DFT results

We ran HSE on C5H5Ag2Cl2NS [P21/c] and found that its computed least direct gap is 2.78 eV and its computed band gap with spin-orbit coupling is 2.75 eV.
When Sr₂SiTe₂Se₂ [P2₁/m] is calculated with r²SCAN+rVV10, the elastic constant (C44) is 20.0 GPa, the elastic constant (C55) is 24.7 GPa, the elastic constant (C66) is 13.0 GPa, the elastic constant (C15) is -10.2 GPa, the elastic constant (C25) is 1.5 GPa and the elastic constant (C35) is 8.7 GPa.
When YZr₂Ga₂ intermetallic [P4/mbm] is calculated with r²SCAN, the resistivity times mean free path along worst axis is 21.6 ×10⁻¹⁶ Ω m² and the spin polarisation of current is 43 %.
When the lithium manganese iron oxide Li₄MnFeO₆ [C2] is calculated with r²SCAN+U, the energy above hull is 10 meV/atom and the density is 3.87 g/cm³.
When Y₃Mg₃CuAuGa [P6̄] is calculated with r²SCAN, the interband ε2 (0.5 eV) is 45, the interband ε2 (0.75 eV) is 49, the interband ε2 (1 eV) is 38, the interband ε2 (1.25 eV) is 25, the interband ε2 (1.5 eV) is 24 and the interband ε2 (2 eV) is 21.
We ran r²SCAN+rVV10 on Pb3Te2S [Immm] and found that its nearest neighbours (Pb–S) is 2.99 Å and its nearest neighbours (Pb–Te) is 3.19 Å.
We ran r²SCAN on the thallium chromium selenide Tl₂Cr₃Se₆ [C2/m] and found that its states at the Fermi level is 0.28 per eV per atom.
When CrMnRhZn intermetallic [F4̄3m] is calculated with r²SCAN with spin–orbit coupling, the spin magnetisation is 0.05 T.